DFT results

Ba3In4O9 [R32], (02-27) surface | r²SCAN+rVV10 | specific surface energy 1.14 J m⁻²
sulvanite (Cu₃VS₄) | r²SCAN | formation energy from the elements -0.72 eV/atom
orthorhombic WB | r²SCAN, intrinsic part, bands filled at 300 K | SHC for spin along the spin-current direction (r2SCAN) 178 ħ/e S/cm | intrinsic spin Hall conductivity calculated with r²SCAN -228 ħ/e S/cm
Hf₈C₂N₃ [No. 12] | r²SCAN | bulk modulus B 201 GPa
Na₅Co₃F₁₂ [No. 189] | r²SCAN+U | computed VBM–CBM gap 0.00 eV
ZrSi2-type LuGe₂ | the Boltzmann equation for a metal (on r²SCAN's electron-phonon coupling, with PBEsol's spin-orbit correction) | electron λ_mfp (300 K, r2SCAN, any SOC correction applied) 5.6 nm | resistivity due to electron-phonon scattering at 300 K 24.06 uOhm cm | ρ(300 K) for 8 nm × 8 nm wire (r2SCAN, SOC-corrected where applicable) 27.1 uOhm cm | Drude relaxation time at 300 K (r2SCAN, with any spin-orbit correction) 6.2 fs | resistivity anisotropy ρ_max/ρ_min (r2SCAN, with any spin-orbit correction) 2.82 | minimum over directions of the phonon-limited resistivity ρ at 300 K (r2SCAN, with SOC correction if any) 16.84 uOhm cm
Ag2MgSiSeS3 [Cm] | r²SCAN | crystallographic density D_x 4.09 g cm⁻³ | energy above the convex hull of competing phases 56 meV/atom | cohesive energy per atom 3.66 eV/atom
SrSn3Se4 [Pm-3m], (210) surface | r²SCAN+rVV10 | specific surface energy 0.45 J m⁻²
K4(C4H4O6)2·H2O [C2] | HSE | computed smallest direct gap 6.37 eV
Ag₂MgSiTe₄ [No. 82] | r²SCAN | crystallographic density D_x 5.17 g cm⁻³ | energy above the convex hull of competing phases 5 meV/atom | cohesive energy per atom 2.99 eV/atom
thortveitite-type Sc₂Ge₂O₇ | G0W0 from r²SCAN (with r²SCAN's spin-orbit coupling added) | computed E_g^dir (G0W0+SOC) 7.15 eV | computed ΔE_g (direct minus fundamental, SOC-corrected G0W0) 0.00 eV
SrP₃ [No. 12] | TASK | computed E_g^dir − E_g (TASK) 0.05 eV
MgSnAsP [No. 24] | r²SCANh (remark: without LO-TO splitting) | ω_max(Γ) 343 1/cm
Lu2ZrO5 [C2/c] | a fit to the RPA's screening (on r²SCAN's bands) | range-separation parameter of the model dielectric function 1.42 Å⁻¹
RhSi [No. 62] | r²SCAN | hyperbolic bandwidth 0.34 eV | C* value in CIELAB colour space 6 | CIE L* 72 | CIELAB a* 0.00 | b* -6 | lowest principal plasma energy 1.22 eV
V₂Ru₂Ge [No. 166] | a learned potential, quasi-harmonic to first order, on a structure that the potential relaxed and DFT didn't | direction-averaged linear CTE at 300 K (MLIP) 7.7 ×10⁻⁶ K⁻¹ | mean linear thermal expansion coefficient from 300 to 1000 K predicted by a machine-learning potential 8.2 ×10⁻⁶ K⁻¹ | thermodynamic Grüneisen parameter at 300 K computed with a machine-learned interatomic potential 1.90 | thermal pressure coefficient αK_T at 300 K (MLIP) 5.41 MPa/K | linear thermal expansion coefficient along the a axis at 300 K from a machine-learning potential 7.7 ×10⁻⁶ K⁻¹ | linear thermal expansivity parallel to b at T = 300 K (machine-learned force field) 7.7 ×10⁻⁶ K⁻¹
Li₂CuIn [No. 216] | r²SCAN, from the Fermi surface | direction-averaged plasma frequency 7.73 eV
Ca2Ti3O8 [C2/m], element: Ti | r²SCAN, harmonic | lowest zone-center optical phonon frequency from r2SCAN (imaginary modes shown as negative) 83 1/cm | highest zone-centre mode frequency from r²SCAN, neglecting LO–TO splitting 698 1/cm | lowest cell-doubling phonon frequency (r2SCAN, negative if imaginary) 66 1/cm | largest imaginary phonon frequency (r2SCAN, given as negative, 0 if none) 0 1/cm | highest phonon frequency calculated with r2SCAN 756 1/cm | r²SCAN mean phonon frequency 371 1/cm
SrCaCoN₂ [No. 12], (111̄) slab | r²SCAN | specific surface energy 0.76 J m⁻²
MgV2O6 [C2/c] | r²SCAN+U | rigidity modulus 34 GPa | E 85 GPa
SrTa₄O₁₁ [No. 182] | G0W0 from r²SCAN, before the exciton | computed E_g (G0W0, no excitonic correction) 5.46 eV
ZrSnF6 [P2/c] | QSGW | lowest direct quasiparticle bandgap at the QSGW level 7.80 eV
EuIrZn₂ [No. 63] | r²SCAN | bulk modulus B 53 GPa
La₂ZrO₅ [No. 62] | r²SCAN | crystallographic density D_x 6.93 g cm⁻³ | energy above the convex hull of competing phases 57 meV/atom | cohesive energy per atom 7.18 eV/atom